## TaW5Nb4 (space group P4/mmm)
WC results
electronic density of states near the Fermi level (within about 0.2 eV): 0.665 states/eV per atom

## Ta3Mo4 (space group I4/mmm)
r²SCAN results
electronic density of states near the Fermi level (within about 0.2 eV): 0.504 states/eV per atom

## TiSn2Te2Se4 (space group C2/m), -3% isotropic strain within the (001) plane
SG4 results
electronic density of states near the Fermi level (within about 0.2 eV): 0.566 states/eV per atom

## BiTi2 (space group I4/mmm), at 6 GPa
TM results
electronic density of states near the Fermi level (within about 0.2 eV): 1.172 states/eV per atom

## PtCePO (space group P4/nmm)
LDA (VWN) results
electronic density of states near the Fermi level (within about 0.2 eV): 1.253 states/eV per atom

## Hf3STe5 (space group P3m1)
r2SCAN+D3(BJ) results
electronic density of states near the Fermi level (within about 0.2 eV): 0.166 states/eV per atom

## In3MgBa (space group I-4m2)
PBEsol results
electronic density of states near the Fermi level (within about 0.2 eV): 0.322 states/eV per atom

## CuAuBa2P2 (space group P-6m2), at 6 GPa
r²SCAN results
electronic density of states near the Fermi level (within about 0.2 eV): 0.136 states/eV per atom